niobium dioxide (I41/amd, no. 141), +1.5% biaxial strain in the (001) plane by r2SCAN -> lattice strain Δd/d_0 of the (001) planes -0.496 %
Ir4CoAl5 (P4/mmm), +2.4% biaxial strain in the (001) plane by r2SCAN -> lattice strain Δd/d_0 of the (001) planes -1.614 %